Simulation summary

At the TASK on r²SCAN geometries level, Te-doped GaAs (F-43m, 6.25% of As sites substituted, 1.4×10²¹ cm⁻³) (periodic dopants in charge state q = 0, undoped lattice parameters from r2SCAN, w/o SOC) (remark: not checked against measurements; the sampled k-points may miss some valleys) shows a Fermi level above the conduction band edge (undoped host with as many electrons in jellium) of 0.802 eV.

At the DFT-r2SCAN level, GaAs (F-43m) with Sn on 6.25% of the Ga sites (1.4×10²¹ cm⁻³) (periodic array of neutral dopants, at the undoped r2SCAN lattice, no spin-orbit coupling) (remark: not checked against measurements) shows a Fermi level above the conduction band edge (undoped host with as many electrons in rigid bands) of 0.879 eV and a density of states at the Fermi level (undoped host with as many electrons in rigid bands) of 7.6e+21 per eV per cm³.

At the TASK on r²SCAN geometries level, 3C-SiC (F-43m) with Te on 0.926% of the C sites (4.5×10²⁰ cm⁻³) (periodic array of neutral dopants, at the undoped r2SCAN lattice, no spin-orbit coupling) (remark: not checked against measurements) shows a Fermi level above the conduction band edge (undoped host with as many electrons in jellium) of 0.502 eV.

At the LAK on r²SCAN geometries level, Sb-doped InGaZnO$_{4}$ (R3m, 11.1% of Zn sites substituted, 1.4×10²¹ cm⁻³) (gallium and zinc occupying different crystal layers, neutral dopant superlattice, r2SCAN cell parameters of the undoped host, SOC excluded) (remark: not checked against measurements) shows a Fermi level above the conduction band edge (undoped host with as many electrons in rigid bands) of 1.309 eV and a density of states at the Fermi level (undoped host with as many electrons in rigid bands) of 2.1e+21 per eV per cm³.

At the DFT-r2SCAN level, InGaZnO$_{4}$ (space group R3m) with 6.25% Ta substitution on the In sublattice (7.7×10²⁰ cm⁻³) (gallium and zinc occupying different crystal layers, neutral dopant superlattice, r2SCAN cell parameters of the undoped host, SOC excluded) (remark: not checked against measurements) shows a Fermi level above the conduction band edge (undoped host with as many electrons in jellium) of 1.423 eV.

According to DFT-r2SCAN, the 4H polytype of SiC (P6₃mc) in which antimony occupies 1.56% of the carbon sites (7.6×10²⁰ dopants per cm³) (ordered neutral h-site dopants, 4 Si neighbors, undoped-host lattice (r2SCAN), site sym. 3m, w/o SOC) (remark: not checked against measurements; another form is close in energy, and other methods may prefer it; the Fermi level is uncertain) has a Fermi level above the conduction band edge of 0.301 eV.

According to DFT-r2SCAN, Sn-doped InGaZnO$_{4}$ (R3m, 11.1% of In sites substituted, 1.4×10²¹ cm⁻³) (gallium and zinc occupying different crystal layers, neutral dopant superlattice, r2SCAN cell parameters of the undoped host, SOC excluded) (remark: not checked against measurements) has a Fermi level above the conduction band edge of 1.334 eV.

According to TASK on r²SCAN geometries, Sb-doped SnO$_{2}$ (P42/mnm, 6.25% of Sn sites substituted, 1.7×10²¹ cm⁻³) (periodic dopants in charge state q = 0, undoped lattice parameters from r2SCAN, w/o SOC) (remark: not checked against measurements) has a Fermi level above the conduction band edge of 1.445 eV.

At the LAK on r²SCAN geometries level, W-doped InGaZnO$_{4}$ (R3m, 11.1% of Zn sites substituted, 1.4×10²¹ cm⁻³) (non-SOC calculation, crystal with distinct Ga and Zn layers, ordered array of charge-neutral dopants, local symmetry C$_{s}$, undoped lattice constants from r2SCAN) (remark: not checked against measurements) shows a Fermi level above the conduction band edge (undoped host with as many electrons in jellium) of 1.854 eV.

At the LAK on r²SCAN geometries level, heavily doped SiGe (F-43m) with 1.56% substitution of Si by P ([P] = 3.7×10²⁰ cm⁻³) (neutral dopants arranged periodically in an ordered alloy, fixed undoped r2SCAN cell, without spin-orbit interaction) (remark: not checked against measurements) shows a Fermi level above the conduction band edge (undoped host with as many electrons in jellium) of 0.145 eV.

At the HSE06 on r²SCAN geometries level, hexagonal GaN (P63mc) with Si substituting for 6.25% of the Ga atoms (2.7×10²¹ cm⁻³) (periodic dopants in charge state q = 0, undoped lattice parameters from r2SCAN, w/o SOC) (remark: not checked against measurements; the Fermi level is uncertain) shows a Fermi level above the conduction band edge of 1.918 eV.

According to DFT-r2SCAN, Ge (Fd-3m) with Bi on 0.463% of the Ge sites (2.0×10²⁰ cm⁻³) (periodic array of neutral dopants, at the undoped r2SCAN lattice, no spin-orbit coupling, conduction band edge taken at L) (remark: not checked against measurements; the sampled k-points may miss some valleys) has a Fermi level above the conduction band edge of 0.205 eV.

According to DFT-r2SCAN, F-doped β-Ga$_{2}$O$_{3}$ (C2/m, 2.78% of O sites substituted, 1.6×10²¹ cm⁻³) (periodic neutral impurity centers of C$_{s}$ symmetry, first shell of 3 Ga with 1 in tetrahedral coordination, pristine r2SCAN lattice vectors, non-SOC calculation) (remark: not checked against measurements; another form is close in energy, and other methods may prefer it) has a Fermi level above the conduction band edge (undoped host with as many electrons in rigid bands) of 1.358 eV and a density of states at the Fermi level (undoped host with as many electrons in rigid bands) of 2.3e+21 per eV per cm³.

According to DFT-r2SCAN, Si3Ge (P-4m2) with Bi on 2.08% of the Ge sites (2.5×10²⁰ cm⁻³) (ordered alloy, periodic array of neutral dopants, at the undoped r2SCAN lattice, no spin-orbit coupling) (remark: not checked against measurements; the sampled k-points may miss some valleys) has a Fermi level above the conduction band edge of 0.262 eV.

According to DFT-r2SCAN, heavily doped InP (F-43m) with 1.56% substitution of In by Sn ([Sn] = 3.1×10²⁰ cm⁻³) (periodic doping, neutral charge state, lattice vectors held at pristine r2SCAN+rVV10 values, SOC off) (remark: not checked against measurements; the sampled k-points may miss some valleys) has a Fermi level above the conduction band edge (undoped host with as many electrons in jellium) of 0.819 eV.

According to TASK on r²SCAN geometries, H-substituted In$_{2}$O$_{3}$ (Ia-3, 4.17% of the O sublattice, dopant concentration 1.9×10²¹ cm⁻³) (periodic dopants in charge state q = 0, undoped lattice parameters from r2SCAN, w/o SOC) (remark: not checked against measurements) has a Fermi level above the conduction band edge (undoped host with as many electrons in jellium) of 1.611 eV.